Simulation summary

Mn3Ru (Pm-3m) / r²SCAN (remark: doubtful) / mean Fermi velocity 3.422 10⁵ m/s
tetragonal tantalum diantimonide (I4/mmm), at the lattice parameters of HfSb<sub>2</sub> / HSE06 (remark: doubtful) / mean Fermi velocity 7.787 10⁵ m/s
tetragonal Cu<sub>2</sub>Mo (P4/mmm) / r²SCAN+SOC (remark: doubtful) / mean Fermi velocity 4.894 10⁵ m/s
hexagonal AuBCa (P-6m2), at the lattice parameters of CaIrB / rVV10 (remark: doubtful) / mean Fermi velocity 5.544 10⁵ m/s
tetragonal Au<sub>2</sub>NbTa (P4/mmm), at the lattice parameters of TaNbPd<sub>2</sub> / HSE12s (remark: doubtful) / mean Fermi velocity 5.272 10⁵ m/s
tetragonal AuHf (P4/nmm), at the lattice parameters of TaAu / WC (remark: doubtful) / mean Fermi velocity 3.894 10⁵ m/s
tetragonal BaSe<sub>2</sub>Te (P4mm), ε<sub>biax</sub> = +2% in the (001) plane / HSE06 / mean Fermi velocity 4.345 10⁵ m/s
Mg2InGa (P4/mmm) / SG4 (remark: doubtful) / mean Fermi velocity 10.60 10⁵ m/s
trigonal BiGaInN (P3m1) / AM05 (remark: doubtful) / mean Fermi velocity 7.292 10⁵ m/s
tetragonal AgCa<sub>2</sub>Ga (P4/mmm) / HSE06 (remark: doubtful) / mean Fermi velocity 6.187 10⁵ m/s
tetragonal AgAlZr<sub>2</sub> (P4/mmm), +1% uniaxial strain parallel to [110] / PBEsol / mean Fermi velocity 3.631 10⁵ m/s / energy relative to the unstrained cell 0.516 meV/atom / uniaxial stress, positive in tension 1.051 GPa
tetragonal Ga<sub>2</sub>PdRu (P4/mmm) / LDA (remark: doubtful) / mean Fermi velocity 5.313 10⁵ m/s
L12 Pt3Ag (Pm-3m), +0.8% biaxial strain in the (001) plane / LDA / mean Fermi velocity 4.399 10⁵ m/s / energy relative to the unstrained cell 1.046 meV/atom / mean in-plane stress, positive in tension 1.339 GPa
cubic AgNi<sub>2</sub>Zn (Fm-3m), under 16 GPa / HSE06 (remark: doubtful) / mean Fermi velocity 10.46 10⁵ m/s
Ru2RhCo (P2/m) / optB86b-vdW / mean Fermi velocity 4.343 10⁵ m/s
trigonal CuPdSb<sub>2</sub> (P-3m1) / HISS (remark: doubtful) / mean Fermi velocity 9.155 10⁵ m/s
tetragonal AlPtRhTi (I-4m2), at the lattice parameters of TiCoPtAl / SCAN / mean Fermi velocity 3.808 10⁵ m/s
Ba2GaAl (R3m) / optB86b-vdW+U (remark: doubtful) / mean Fermi velocity 2.343 10⁵ m/s
CaLa2Ru (P4/mmm) / PBEsol (remark: doubtful) / mean Fermi velocity 2.378 10⁵ m/s
tetragonal AgInMnZn (P4mm), uniaxially strained by -2.25% along [110], zero transverse strain / AM05 / mean Fermi velocity 4.006 10⁵ m/s / largest spin moment on one atom 2.896 μB / energy relative to the unstrained cell 4.177 meV/atom / uniaxial stress, positive in tension -3.378 GPa
Ag2InGa (P4/mmm) / PBEsol (remark: doubtful) / mean Fermi velocity 10.96 10⁵ m/s
tetragonal SiTa<sub>3</sub> (I4/mmm) / PBEsol (remark: doubtful) / mean Fermi velocity 3.121 10⁵ m/s
rhombohedral lanthanum dibromide (R3m), ε<sub>biax</sub> = -1.2% in the (0001) plane / r²SCAN+D4 / mean Fermi velocity 1.115 10⁵ m/s / energy relative to the unstrained cell 1.687 meV/atom / mean in-plane stress, positive in tension -0.697 GPa
tetragonal MgZr<sub>3</sub> (I4/mmm) / PBEsol (remark: doubtful) / mean Fermi velocity 2.672 10⁵ m/s